First-principles data

rhombohedral In4BAs4Sb [R3m] by HISS -> theoretical E_g 0.00 eV
AuCd-type MoPt by DFT-r2SCAN -> electron-phonon coupling constant λ 0.396, electron mean free path at 300 K 6.636 nm
cubic K2NaIrH6 [Fm-3m], (110)-plane biaxial strain: -1.6% by DFT-PBEsol -> strain energy E_s 1.492 meV atom⁻¹, half-trace of the in-plane stress tensor (compression negative) -1.206 GPa
monoclinic AsSI [C2/m] by vdW-DF3-opt2 -> m_e* 0.22 m₀
tetragonal Ti2FeIr2PdAl2 [P-4m2] by PBEsol+DMFT -> maximum dynamically screened moment of a d shell in the paramagnetic state 0.660 μB, largest unscreened (instantaneous) d-shell local moment 1.783 μB, quasiparticle mass renormalization 1.557
tetragonal CoRh2Pt [I-4m2] by SevenNet-l3i5 (machine-learned potential) (remark: without LO-TO splitting) -> highest-frequency Γ mode without LO–TO splitting 170 cm^-1
tetragonal CuInSnTe4 [I-4] by DFT-r2SCAN -> mean atomic volume 33.6 Å3/atom
NaBO2 [Cmc21], +1.5% uniaxial strain along [010] by HSE06+BSE -> binding energy E_bind of the lowest momentum-direct exciton 1.362 eV, energy of the first bright exciton 4.607 eV, index of refraction n at a wavelength of 589 nm accounting for electron-hole attraction 1.584 [measured: unstrained NaBO2 (R-3c): refractive index = 1.57 (at 589 nm, middle principal value)]
rhombohedral CaHg4S3Te2 [R3m] by PET-MAD-S 1.6 (machine-learned potential) -> Voigt–Reuss–Hill shear modulus 7.46 GPa, polycrystalline Young's modulus (Hill) 21.09 GPa, C11 57.30 GPa, C12 32.33 GPa, C13 27.48 GPa, C33 77.05 GPa
trigonal HfZr2SiC4 [P3m1], (11-20)-plane biaxial strain: +0.75% by DFT-r2SCAN -> lattice constant a 3.475 Å, cell length c 11.52 Å, ρ_calc 6.068 g/cm3, mean nearest-neighbour (NN) spacing 2.077 Å, shortest Si–neighbor distance in the first coordination shell 1.898 Å, longest Si bond length in the first coordination shell 2.102 Å
Mg4ZnS3Se2 [R3m], -1% biaxial strain in the (0001) plane by DFT-PBEsol -> strain energy E_s 1.506 meV atom⁻¹, half-trace of the in-plane stress tensor (compression negative) -1.049 GPa
orthorhombic ZrVCu [Imma] by DFT-HSE06 -> theoretical E_g 0.00 eV
HgF2 [Pnma], +2% uniaxial strain along [100] by DFT-HSE06 (remark: without LO-TO splitting) -> highest-frequency Γ mode without LO–TO splitting 370 cm^-1
Al3PSb2 [P3m1] by PET-OMAD-S (machine-learned potential) -> mean atomic volume 26.0 Å3/atom
monoclinic K2Tl3InBr6 [C2], (001)-plane biaxial strain: +1% by PET-OMAD-S (machine-learned potential) -> mean atomic volume 35.2 Å3/atom
rhombohedral Cd7S4Te3 [R3m] by DFT-r2SCAN -> theoretical E_g 0.24 eV